First-principles data

carbon in Fd3̄m, Te_C center, q = -1, spin 1/2, with off-center relaxation of Te, defects at 1×10²⁶ m⁻³, phonon-electron scattering omitted by r²SCAN + T-matrix and Boltzmann transport (remark: this method missed its lab check on dopants that give free carriers; leaves out scattering by the defect's spin or reorientation) → avg. phonon-defect scattering rate (ΔM only, f = 4 THz) 7.7 ns⁻¹, avg. phonon-defect scattering rate (ΔM only, f = 6 THz) 170 ns⁻¹, avg. phonon-defect scattering rate (ΔM only, f = 8 THz) 810 ns⁻¹, avg. phonon-defect scattering rate (ΔM only, f = 12 THz) 98 ns⁻¹, avg. phonon-defect scattering rate (ΔM only, f = 16 THz) 59 ns⁻¹, avg. phonon-defect scattering rate (ΔM only, f = 24 THz) 76 ns⁻¹
4H-carborundum, Ga_C center, 4H, C(h) site, charge state +1, 2 unpaired electrons, free-carrier scattering neglected, defect concentration 1×10²⁰ cm⁻³ by PBEsol (partly with r²SCAN force constants) + T-matrix and Boltzmann transport (remark: the same calculation in r2SCAN missed its lab check on dopants that give free carriers; leaves out scattering by the defect's spin or reorientation; from a small supercell, whose images affect the defect strongly; sensitive to a small gap between the defect's levels) → avg. phonon-defect scattering rate (ΔM only, f = 2 THz) 0.40 ns⁻¹, avg. phonon-defect scattering rate (ΔM only, f = 3 THz) 2.6 ns⁻¹, avg. phonon-defect scattering rate (ΔM only, f = 4 THz) 12 ns⁻¹, avg. phonon-defect scattering rate (ΔM only, f = 6 THz) 190 ns⁻¹, avg. phonon-defect scattering rate (ΔM only, f = 8 THz) 90 ns⁻¹, avg. phonon-defect scattering rate (ΔM only, f = 12 THz) 63 ns⁻¹
B3 aluminium arsenide, C_Al center, charge-neutral paramagnetic centers with 1 unpaired electron, N_def = 1×10^20 cm^-3 by PBEsol (partly with r²SCAN force constants) + T-matrix and Boltzmann transport (remark: the same calculation in r2SCAN missed its lab check; leaves out scattering by the defect's spin or reorientation; the change in the bonds probably reaches beyond the atoms calculated; from a small supercell, whose images affect the defect strongly) → avg. phonon-defect scattering rate (ΔM only, f = 0.5 THz) 0.00078 ns⁻¹, avg. phonon-defect scattering rate (ΔM only, f = 1 THz) 0.014 ns⁻¹, avg. phonon-defect scattering rate (ΔM only, f = 1.5 THz) 0.088 ns⁻¹, avg. phonon-defect scattering rate (ΔM only, f = 2 THz) 0.47 ns⁻¹, avg. phonon-defect scattering rate (ΔM only, f = 3 THz) 3.9 ns⁻¹, avg. phonon-defect scattering rate (ΔM only, f = 4 THz) 4.8 ns⁻¹
wurtzite aluminium nitride, Cd_Al center, charge -1, defect conc. 1E20 cm-3, w/o free-carrier scattering by PBEsol (partly with r²SCAN force constants) + T-matrix and Boltzmann transport (remark: the same calculation in r2SCAN missed its lab check on dopants that give free carriers; from a small supercell, whose images affect the defect strongly) → avg. phonon-defect scattering rate (ΔM only, f = 2 THz) 1.9 ns⁻¹, avg. phonon-defect scattering rate (ΔM only, f = 3 THz) 18 ns⁻¹, avg. phonon-defect scattering rate (ΔM only, f = 4 THz) 160 ns⁻¹, avg. phonon-defect scattering rate (ΔM only, f = 6 THz) 110 ns⁻¹, avg. phonon-defect scattering rate (ΔM only, f = 8 THz) 65 ns⁻¹, avg. phonon-defect scattering rate (ΔM only, f = 12 THz) 64 ns⁻¹